* orthorhombic NiFeB2 in Pmn2_1, #31, (100)-oriented surface, film thickness 9.2 Å: r2SCAN (remark: doubtful) DOS near EF (about ±0.2 eV) 0.398 states/eV per atom
* tetragonal Os2LuSi2 in I4/mmm, #139, (100)-oriented surface, film thickness 8.2 Å: PBE DOS near EF (about ±0.2 eV) 0.848 states/eV per atom
* L12 PtFe3, (111)-oriented surface, film thickness 6.4 Å: revPBE DOS near EF (about ±0.2 eV) 1.219 states/eV per atom, spin polarization ratio near the Fermi energy -73.66 %, maximum local spin moment 2.941 μ_B
* orthorhombic ReMoS4 in Pmmn, #59, two-dimensional (2D) nanosheet, 2 layers thick: PBEsol DOS near EF (about ±0.2 eV) 0.457 states/eV per atom
* monoclinic Hf2CN in C2/m, #12, (100)-oriented surface, film thickness 4.9 Å: PBE DOS near EF (about ±0.2 eV) 0.467 states/eV per atom
* white tin (tin), (110)-oriented surface, film thickness 10.5 Å: PBEsol (remark: doubtful) DOS near EF (about ±0.2 eV) 0.648 states/eV per atom
* C49 zirconium disilicide, (001)-oriented surface, film thickness 5.5 Å: AM05 DOS near EF (about ±0.2 eV) 0.499 states/eV per atom
* CaAg4Bi2 in R-3m, (10-10) surface, 4.2 Å film: PBE (remark: doubtful) DOS near EF (about ±0.2 eV) 0.198 states/eV per atom
* cubic NiFeBeSi in F-43m, #216: LDA DOS near EF (about ±0.2 eV) 0.492 states/eV per atom, Fermi velocity averaged over the Fermi surface 3.015 10⁵ m/s
* orthorhombic Ni3Pd in Pmmn, #59, (100)-oriented surface, film thickness 4.1 Å: LDA DOS near EF (about ±0.2 eV) 1.935 states/eV per atom, spin polarization ratio near the Fermi energy -79.84 %, maximum local spin moment 0.728 μ_B
* 1H-AlCaSi, (11-20)-oriented surface, film thickness 10.5 Å: r2SCAN DOS near EF (about ±0.2 eV) 0.418 states/eV per atom
* orthorhombic TaTiSi4 in F222, #22, (110)-oriented surface, film thickness 4.2 Å: PBEsol DOS near EF (about ±0.2 eV) 0.717 states/eV per atom
* SnHf, film, in (11-20) orientation,, ~8 Å thick: PBEsol DOS near EF (about ±0.2 eV) 0.521 states/eV per atom
* orthorhombic Al2Lu2GeSi in Imm2, #44, (100)-oriented surface, film thickness 4.0 Å: PBEsol DOS near EF (about ±0.2 eV) 0.796 states/eV per atom
* monoclinic MgSb2 in P2_1/m, #11, (010)-oriented surface, film thickness 8.1 Å: PBE DOS near EF (about ±0.2 eV) 0.301 states/eV per atom
* hexagonal titanium in P6/mmm, #191, (10-10)-oriented surface, film thickness 6.6 Å: PBEsol DOS near EF (about ±0.2 eV) 1.783 states/eV per atom